- ordered In0.5GaAl0.5O3 [C2/m, #12]: PBEsol ρ 5.67 g cm⁻³, energy relative to competing phases 42 meV per atom
- Al7Te10 [R32, #155]: r2SCAN r2SCAN high-frequency relative permittivity 6.98
- MnTiN2 [R-3m, #166], neutral missing N atom, N-rich: r2SCAN defect formation energy 0.64 eV
- Fe8VO3(PO4)(P2O7)3 [P1, #1]: r2SCAN+U largest site-resolved magnetic moment 3.43 μB, magnetic polarization J 0.00 T, ferromagnetic stabilization energy relative to the lowest competing magnetic order -2 meV per magnetic atom
- Sc2Ga4O9 [C2/m, #12], (100)-oriented surface: learned potential, on a structure that it relaxed and DFT didn't H adsorption energy from a machine-learned potential (geometry optimized with that potential, not DFT) 1.37 eV
- NaRhP2O7 [P21/c, #14]: r2SCAN+rVV10 volume per atom 11.4 A^3/atom
- Hf5Si4 [Pnma, #62]: r2SCAN formation energy per atom -0.84 eV atom⁻¹
- Nd3As4Se3 [Pm, #6]: r2SCAN+rVV10 volume per atom 23.7 A^3/atom